substrate-free Hf0.5Zr0.5O2 film 6 cation layers thick, cut parallel to the (-111) plane of the monoclinic P21/c crystal, Hf and Zr in alternate planes, with 2 H2O taken up on each face, doped with 2 Y for Hf and 1 O vacancy per 44 Å² cell, dopants in the middle layers
functional: one-shot HSE06 on r2SCAN+rVV10 orbitals and geometries
remark: not checked against measurements
solution energy relative to bixbyite Y2O3 and monoclinic HfO2: 0.689 eV per Y

Pca2_1 HfO2 (010) slab in vacuum (6 cation layers), polar axis c, 2×1 cell, bare, doped with 2 Y for Hf and 1 O vacancy per 53 Å² cell, dopants in the outermost cation layer at the face with the higher vacuum level before doping
functional: PBEsol on r2SCAN+rVV10 geometries
remark: not checked against measurements
solution energy relative to bixbyite Y2O3 and monoclinic HfO2: -0.157 eV per Y
change in vacuum level difference upon doping (initially higher-E_vac face minus initially lower-E_vac face): -1.66 eV

Pca2_1 ZrO2 (111) slab in vacuum (6 cation layers), polar axis c, 1×2 cell, with 2 × (OH⁻ added on the positive face and H⁺ added on the negative face), doped with 2 Y for Zr and 1 O vacancy per 92 Å² cell, dopants in the outermost cation layer at the polarization's positive face
functional: r2SCAN+rVV10
remark: not checked against measurements
solution energy relative to bixbyite Y2O3 and monoclinic ZrO2: -0.940 eV per Y